Computed values

Crystal	Symmetry	Method	Lu-site bond length averaged over the 6 nearest neighbours [Å]
Ta2AlLuO8	P2/m	r²SCAN	2.181
LuYLi2SeS3	Pm	r²SCAN	2.721
LuRb2SbTe4	P2/m	r²SCAN	3.062
Lu6P3TeSe2	C2/m	r²SCAN	2.826
InLuK2O4	P2/m	r²SCAN	2.248
lutetium orthoniobate	P21/c	r²SCAN	2.213
GaIn4LuN6	C2/m	HSE06	2.317
ordered LuAl0.5In0.5O3	P21/c	r²SCAN	2.297